## zinc blende CdO, (110) surface, film thickness 3.5 Å
HSE06 results
computed direct band gap: 2.203 eV
observed: CdO (Fm-3m): smallest direct gap = 2.29 eV (polycrystal, Burstein-shifted, degenerate n-type, 0.9-1.6e20 electrons per cm3, photocurrent quantum-yield spectra)

## chalcopyrite ZnSnAs₂, (110) surface, film thickness 4.1 Å
HSE06 results
computed direct band gap: 1.878 eV
observed: bulk ZnSnAs2 (I-42d): band gap = 0.67 eV

## α-Ga₂O₃, (0001) surface, film thickness 9.1 Å
PBE+D3(BJ) results
computed direct band gap: 2.687 eV
observed: bulk Ga2O3 (α (corundum), R-3c): smallest direct gap = 5.3 eV

## CdHgZnTe₃ (Imm2), (010) surface, film thickness 9.0 Å
HSE06@PBE results
computed direct band gap: 1.793 eV

## hexagonal Li₃P (P6₃/mmc), (112̄0) surface, film thickness 4.2 Å
PBE results
computed direct band gap: 0.819 eV

## CuGaBr4 (P2/m), sheet, 2 layers
HSE06 results
computed direct band gap: 1.712 eV

## CdZn₂SSe₂ (Cm)
PBE results
computed direct band gap: 0.939 eV

## AgO₄I (I4̄2m)
RPBE results
computed direct band gap: 0.971 eV

## Ga₃PAs₂ (P6₃mc)
HSE06@PBE results
computed direct band gap: 1.500 eV

## wurtzite InN (P63mc), (11-20) surface, 7.1 Å film
HSE06 results
computed direct band gap: 1.425 eV
observed: bulk InN (wurtzite, P63mc): band gap = 0.69 eV (0 K)

## As₂Se₃ (R3̄m), two-dimensional (2D) nanosheet, 2-layer stack
HSE06+D3(BJ) results
computed direct band gap: 0.915 eV
observed: bulk As2Se3 (phase not stated): smallest direct gap = 2.2 eV (single crystal, optical absorption and photoconduction)

## Au₂S₃ (Fdd2)
HSE06 results
remark: doubtful: the step to a band edge, which was taken from another method's bands, may not hold here
computed direct band gap: 0.813 eV